An ordered monolayer of the carboxylic acid C13H26O2 (R-COOH → RCOO* + H*, R = dodecyl, H* on a surface anion) on unpassivated (10-10) face of wurtzite ZnO (4.47 molecules per nm², 3 per cell) was studied in BEEF-vdW on rev-vdW-DF2 geometries (remark: not checked against measurements), where its reaction energy per molecule (from the uncoated surface and the gas, negative if favourable) equals -2.56 eV.

An ordered monolayer of the phosphonic acid C6H2F5O3P (R-PO(OH)2 → RPO3H* + H*, R = pentafluorophenyl, H* on a surface anion) on pristine (110) surface of rutile SnO2 (2.33 molecules per nm², 1 per cell) was studied in optB88-vdW on rev-vdW-DF2 geometries (remark: not checked against measurements; sensitive to the slab's thickness; protons moved, so the layer isn't quite the equation's product), where its reaction energy per molecule (from the uncoated surface and the gas, negative if favourable) equals -4.23 eV.

Within rev-vdW-DF2, an ordered monolayer of the carboxylic acid C7HF5O2 (R-COOH → RCOO* + ½ H2, R = pentafluorophenyl) on bare Al(111) (3.63 molecules per nm², 2 per cell) (remark: not checked against measurements; a thicker slab binds a little more weakly) is found to have a reaction energy per molecule (from the uncoated surface and the gas, negative if favourable) of -2.28 eV and a reaction energy per area (from the uncoated surface and the gas, negative if favourable) of -8.3 eV/nm².

An ordered monolayer of the amine C6H7N (R-NH2 → RNH2*, R = phenyl) on bare Mo(110) (3.58 molecules per nm², 1 per cell) was studied in r²SCAN+rVV10 on rev-vdW-DF2 geometries (remark: not checked against measurements; a ring has leant over, and binds through its carbons), where its reaction energy per molecule (from the uncoated surface and the gas, negative if favourable) equals -1.65 eV.

Within BEEF-vdW on rev-vdW-DF2 geometries, an ordered monolayer of the amine C8H19N (R-NH2 → RNH2*, R = octyl) on bare hexagonal La2O3(0001) (2.99 molecules per nm², 2 per cell) (remark: not checked against measurements) is found to have a reaction energy per molecule (from the uncoated surface and the gas, negative if favourable) of -1.01 eV.

An ordered monolayer of the alcohol C10H5F17O (R-OH → RO* + H*, R = 1H,1H,2H,2H-perfluorodecyl, H* on a surface anion) on pristine (110) surface of rutile GeO2 (2.8 molecules per nm², 1 per cell) was studied in optB88-vdW on rev-vdW-DF2 geometries (remark: not checked against measurements; sensitive to the slab's thickness), where its reaction energy per molecule (from the uncoated surface and the gas, negative if favourable) equals -2.64 eV.

Within rev-vdW-DF2, an ordered monolayer of the thiol C12H26S (R-SH → RS* + ½ H2, R = dodecyl) on bare Re(0001) (4.36 molecules per nm², 2 per cell) (remark: not checked against measurements) is found to have a reaction energy per molecule (from the uncoated surface and the gas, negative if favourable) of -3.04 eV, a reaction energy per area (from the uncoated surface and the gas, negative if favourable) of -13.2 eV/nm² and a work function of the uncoated surface of 5.29 eV.

Within optB88-vdW on rev-vdW-DF2 geometries, an ordered monolayer of the carboxylic acid C5H10O2 (R-COOH → RCOO* + ½ H2, R = butyl) on bare (110)-oriented copper surface (4.46 molecules per nm², 2 per cell) (remark: not checked against measurements; a thicker slab binds a little more weakly) is found to have a reaction energy per molecule (from the uncoated surface and the gas, negative if favourable) of -1.65 eV.

Within optB88-vdW on rev-vdW-DF2 geometries, an ordered monolayer of the thiol C11H25NS (R-SH → RS* + ½ H2, R = 11-aminoundecyl) on bare (110)-oriented tungsten surface (4.04 molecules per nm², 2 per cell) (remark: not checked against measurements) is found to have a reaction energy per molecule (from the uncoated surface and the gas, negative if favourable) of -3.64 eV.

Within rev-vdW-DF2, an ordered monolayer of the phosphonic acid C18H39O3P (R-PO(OH)2 → RPO3* + H2, R = octadecyl) on bare (111)-oriented platinum surface (4.28 molecules per nm², 2 per cell) (remark: not checked against measurements) is found to have a reaction energy per molecule (from the uncoated surface and the gas, negative if favourable) of -1.32 eV, a reaction energy per area (from the uncoated surface and the gas, negative if favourable) of -5.6 eV/nm² and a work function of the uncoated surface of 5.98 eV.

Within rev-vdW-DF2, an ordered monolayer of the thiol C6H5F9S (R-SH → RS* + ½ H2, R = 1H,1H,2H,2H-perfluorohexyl) on bare (110)-oriented tantalum surface (2.61 molecules per nm², 1 per cell) (remark: not checked against measurements) is found to have a reaction energy per molecule (from the uncoated surface and the gas, negative if favourable) of -3.32 eV, a reaction energy per area (from the uncoated surface and the gas, negative if favourable) of -8.7 eV/nm² and a work function of the uncoated surface of 5.02 eV.

An ordered monolayer of the carboxylic acid C7H5F9O2 (R-COOH → RCOO* + H*, R = 1H,1H,2H,2H-perfluorohexyl, H* on a surface anion) on pristine (110) surface of rutile TiO2 (3.49 molecules per nm², 2 per cell) was studied in optB88-vdW on rev-vdW-DF2 geometries (remark: not checked against measurements; sensitive to the slab's thickness; protons moved, so the layer isn't quite the equation's product), where its reaction energy per molecule (from the uncoated surface and the gas, negative if favourable) equals -2.33 eV.